- Si2CN4 (space group Aea2), Ta on C's site: DFT-HSE06 (remark: the carriers may be the host's own; a charge may not be stable; a further charge may be stable; this method missed its lab check) minimum stable charge state -3 e
- tetragonal ordered Mg$_{0.5}$Zn$_{0.5}$Se (space group P$\bar{4}$m2), point defect $\mathrm{Re_{Mg}}$, ordered alloy: r²SCAN+rVV10 with HSE06 band edges (remark: a further charge may be stable) minimum stable charge state 0.00 e
- luzonite Ga$_{0.75}$Al$_{0.25}$As, point defect $\mathrm{Cr_{Ga}}$, ordered alloy: DD-RSH-CAM (remark: this method missed its lab check) minimum stable charge state -1 e
- CdI2-type hafnium disulfide, point defect $\mathrm{Ru_{i}}$: r²SCAN+rVV10 with HSE06 band edges (remark: a lower state may be missing; a charge may not be stable) minimum stable charge state -2 e
- trigonal tellurium (space group P3$_1$21), point defect $\mathrm{C_{Te}}$: DFT-HSE06 (remark: a further charge may be stable; a charge may not be stable; this method missed its lab check) minimum stable charge state -2 e
- Al₂SbAs (space group #115), Al-site Bi, ordered alloy: r²SCAN+rVV10 with HSE06 band edges (remark: a further charge may be stable) minimum stable charge state 0.00 e
- inverse spinel zinc orthostannate (space group P4$_1$22), point defect $\mathrm{Na_{Zn}}$, site 4a, first coordination shell 6 × O, average site–O distance 2.12 Å: DD-RSH-CAM (remark: a further charge may be stable; this method missed its lab check) minimum stable charge state -1 e
- cubic ordered Ga$_{0.75}$Al$_{0.25}$P (space group P$\bar{4}$3m), point defect $\mathrm{Sr_{Ga}}$, ordered alloy: r²SCAN with HSE06 band edges (remark: this method missed its lab check) minimum stable charge state -1 e
- wurtzite cadmium selenide (space group P6$_3$mc), point defect $\mathrm{Re_{Cd}}$: DFT-HSE06 minimum stable charge state 0.00 e
- rutile magnesium fluoride (space group P4$_2$/mnm), point defect $\mathrm{P_{Mg}}$: DD-RSH-CAM minimum stable charge state -5 e
- cubic ordered AlSb$_{0.75}$As$_{0.25}$ (space group P$\bar{4}$3m), point defect $\mathrm{Pd_{Al}}$, ordered alloy: DFT-HSE06 (remark: a charge may not be stable) minimum stable charge state -2 e
- cubic ordered Mg$_{0.75}$Cd$_{0.25}$Te (space group P$\bar{4}$3m), point defect $\mathrm{As_{i}}$, ordered alloy: DFT-HSE06 (remark: a lower state may be missing; a further charge may be stable; this method missed its lab check) minimum stable charge state -1 e
- BN (space group F-43m), Pd on B's site: r²SCAN with HSE06 band edges (remark: a charge may not be stable) minimum stable charge state -3 e
- 2H-MoSe2 (space group P63/mmc), Rh on Mo's site: DD-RSH-CAM (remark: a charge may not be stable; a further charge may be stable) minimum stable charge state -1 e
- Ge4Se3S (space group P-1), Bi on S's site, an ordered alloy: DFT-HSE06 (remark: a further charge may be stable; not checked against measurements) minimum stable charge state -1 e
- cubic ordered Ga$_{0.25}$Al$_{0.75}$P (space group P$\bar{4}$3m), point defect $\mathrm{Re_{Al}}$, ordered alloy: DFT-HSE06 minimum stable charge state -1 e
- rhombohedral ordered PbZr$_{0.5}$Ti$_{0.5}$O$_3$ (space group R3m), point defect $\mathrm{Fe_{Zr}}$: DFT-HSE06 (remark: the carriers may be the host's own; a charge may not be stable; a further charge may be stable; this method missed its lab check) minimum stable charge state -4 e
- α-quartz GeO2 (space group P3121), interstitial Ni: DD-RSH-CAM (remark: a lower state may be missing; a charge may not be stable; this method missed its lab check) minimum stable charge state -1 e
- zincblende zinc sulfide (space group F$\bar{4}$3m), point defect $\mathrm{As_{Zn}}$: DD-RSH-CAM (remark: a charge may not be stable) minimum stable charge state -2 e
- monoclinic YAl$_3$N$_4$ (space group Cm), point defect $\mathrm{Au_{Al}}$, atomically ordered alloy, substitution at the 2a Wyckoff site, 4 neighbouring N atoms, average site–N distance 1.96 Å: r²SCAN with HSE06 band edges minimum stable charge state -2 e
- hafnon (hafnium silicate), point defect $\mathrm{Ni_{Hf}}$: DD-RSH-CAM (remark: a charge may not be stable; this method missed its lab check) minimum stable charge state -3 e
- Bi3SbTe6 (space group R-3m), Si on Te's site, an ordered alloy, on the 6c site with 3 Bi neighbours at a mean 3.07 Å: DD-RSH-CAM (remark: this method missed its lab check) minimum stable charge state -2 e
- alpha-aluminum fluoride (space group R$\bar{3}$c), point defect $\mathrm{Mn_{i}}$: r²SCAN with HSE06 band edges (remark: a lower state may be missing; a further charge may be stable; the guest may have taken a host atom's site) minimum stable charge state -1 e